DFT results

| compound | space group | system | theory | remark | result |
|---|---|---|---|---|---|
| Ag₂GeS₃ | No. 9 | +0.5% biaxial strain in the (010) plane | hybrid DFT (HSE06) | without LO-TO splitting | highest zone-center phonon frequency 423 cm⁻¹ |
| InAgC₄N₄ | No. 215 | at 1.5 GPa | DFT (PBEsol) | - | lowest optical phonon at the zone centre (negative if imaginary) -38.06 cm⁻¹; mean electronic relative permittivity 2.407; long-wavelength refractive index (mean over directions) 1.552; birefringence (extraordinary less ordinary index) 0.000 |
| ordered Ba₀.₅Sr₀.₂₅Ca₀.₂₅S | No. 10 | +0.75% uniaxial strain along [100] | WC | - | computed smallest direct gap 2.019 eV |
| LuLa₃O₆ | No. 156 | +3.6% uniaxial strain along [0001] | DFT (r2SCAN) | without LO-TO splitting | highest zone-center phonon frequency 534 cm⁻¹ |
| Cu₄Zn₂Pt | No. 139 | - | vdW-DF-cx | - | density of states within about 0.2 eV of the Fermi level 0.199 states/eV per atom |
| SnIn₇Au₂ | No. 1 | - | r²SCAN+SOC | doubtful: it includes the strain energy of another functional's geometry | formation energy -0.16 eV per atom |
| Al₇Co | No. 10 | - | hybrid DFT (HSE06) | - | formation energy 0.00 eV per atom |
| Sc₂SeP | No. 166 | - | MACE-MPA-0 (machine-learned potential) | - | volume 19.6 Å³ per atom |